DFT results

We ran r²SCAN+rVV10 on amorphous Si54N25H21 (ρ = 2.555 g/cm³) (remark: a learned potential made the glass) and found that its Cahill-Pohl minimum thermal conductivity at 300 K is 1.4 W/(m K), its Cahill-Pohl minimum thermal conductivity at high temperature is 1.9 W/(m K), its longitudinal speed of sound is 8.29 km/s and its transverse speed of sound is 4.72 km/s.
We ran r²SCAN+rVV10 on amorphous Ge27Sb25S24Se24 (remark: a learned potential made the glass; its conductivities tend to be high) and found that its Cahill-Pohl minimum thermal conductivity at 300 K is 0.34 W/(m K), its Cahill-Pohl minimum thermal conductivity at high temperature is 0.34 W/(m K), its longitudinal speed of sound is 2.69 km/s and its transverse speed of sound is 1.52 km/s.